DFT results

1. Hf2Ga on diamond(110): r²SCAN with HSE06 band edges (remark: this method failed its lab check) Φ_Bn 4.21 eV, Φ_Bp 1.09 eV
2. MAX-phase Ti2AlN(0001)/trigonal Pr2O3(0001) Schottky contact: r²SCAN+rVV10 with HSE06 band edges (remark: this method failed a lab check: a barrier's change between two metals on one substrate; 4f levels left out) Φ_Bn 0.72 eV, Φ_Bp 4.48 eV
3. cubic YPt3(100)/monoclinic Y2Si2O7(110) Schottky contact: r²SCAN+rVV10 with HSE06 band edges (remark: this method failed a lab check: a barrier's change between two metals on one substrate) Φ_Bn 2.08 eV, Φ_Bp 4.53 eV
4. ML MoSe2 covered by a-B0.6Ta0.4O1.9: r²SCAN with hybrid band edges (remark: a learned potential made the glass; this method failed its lab check) conduction band offset (B0.6Ta0.4O1.9 relative to MoSe2) 1.151 eV, valence band offset (barrier for holes) 3.82 eV
5. tetragonal NbP(101)/orthorhombic SiSe2(010) Schottky contact: r²SCAN+rVV10 with HSE06 band edges (remark: this method failed a lab check: a barrier's change between two metals on one substrate) Φ_Bn 1.14 eV, Φ_Bp 1.51 eV
6. monoclinic TaSe3(001)/tetragonal Sr2TiO4(110) Schottky contact: r²SCAN+rVV10 with HSE06 band edges (remark: this method failed a lab check: a barrier's change between two metals on one substrate) Φ_Bn 1.70 eV, Φ_Bp 1.83 eV
7. graphite/ML WSe2: r²SCAN+rVV10 with HSE06 band edges (remark: this method failed a lab check: a barrier's change between two contacts, against spectra) Φ_Bn 1.022 eV, Φ_Bp 0.728 eV
8. cubic Mo3Ga(100)/orthorhombic GeS(001) Schottky contact: r²SCAN+rVV10 with HSE06 band edges (remark: this method failed a lab check: a barrier's change between two metals on one substrate) Φ_Bn 1.13 eV, Φ_Bp 0.56 eV
9. Zr2Ni/3C-SiC(001) Schottky junction: r²SCAN with HSE06 band edges (remark: this method failed its lab check) Φ_Bn 0.48 eV, Φ_Bp 1.74 eV
10. cubic TmMg(100)/tetragonal Zn3P2(001) Schottky contact: r²SCAN+rVV10 with HSE06 band edges (remark: this method failed a lab check: a barrier's change between two metals on one substrate; 4f levels left out) Φ_Bn 0.36 eV, Φ_Bp 0.81 eV
11. C49-TiSi2/Si(111) Schottky junction, with La segregation: r²SCAN with HSE06 band edges (remark: this method failed its lab check) Φ_Bn 0.30 eV, Φ_Bp 0.82 eV
12. Cu/Si(001) Schottky junction: r²SCAN with HSE06 band edges Φ_Bn 0.50 eV, Φ_Bp 0.62 eV [measured: Cu on Si: Schottky barrier for electrons = 0.58 eV (300 K), Schottky barrier for holes = 0.46 eV (300 K)]